DFT results

We ran r²SCAN + T-matrix on an O-on-As substitution in AsGa (charge state -1, O relaxed off-center) (remark: not checked against measurements; the defect's scattering is probably a little low; a charged defect's resonance can depend on the cell's size; rough, as a distortion around the defect is nearly unstable) and found that its lowest resonant phonon-scattering frequency (sharp or broad, from the scattering phase shifts) is 1.1 THz.
When a Hf-on-Zn substitution in GaInO₄Zn (space group R3m) (ordered model, q = +2) is calculated with r²SCAN + T-matrix (remark: not checked against measurements; the defect's scattering is probably a little low; a charged defect's resonance can depend on the cell's size; the real, disordered material conducts heat much less well), the lowest resonant phonon-scattering frequency (sharp or broad, from the scattering phase shifts) is 4.1 THz.